DFT results

| Crystal | System | Functional | Remark | Mean ICOHP of the intact back bonds to F, O before the modification (surface Al bonded to 1 F of the added atoms) [eV] | Mean ICOHP of the intact back bonds to F, O after the modification (surface Al bonded to 1 F of the added atoms) [eV] |
|---|---|---|---|---|---|
| rearranged form of fluorinated α-Al2O3(1-102), with terminal F and bridging F, after replacing 1.6 O per nm² by 2 F each | 1.22 nm² surface cell | r2SCAN+rVV10 | a rebuilt layer, which a real surface needn't reach; from a provisional projection | -5.13 | -4.92 |